DFT results

Crystal	Space group	Case	Theory	Remark	Result
Si	Fd-3m	interstitial Zr at the perfect 60° dislocation, Burgers vector 1/2⟨110⟩, line along ⟨110⟩, glide plane (111), core structure: glide set, with a 5/7 ring and its core atoms paired along the line, one defect per 15.4 Å of line	HSE06 on r2SCAN geometries	not checked against measurements	transition level above the bulk valence band (0/-1, in the bulk) 1.07 eV
GaAs	F-43m	interstitial H atom at the Ga-type core of a perfect 60-degree dislocation, Burgers vector 1/2⟨110⟩, line along ⟨110⟩, glide plane (111), core structure: glide set, with a 5/7 ring and a single period, one defect per 16.0 Å of line	HSE06 on r2SCAN geometries	not checked against measurements; includes the potential of a charged line, which depends on the cell	transition level above the bulk valence band (+1/-1, at the core) 0.39 eV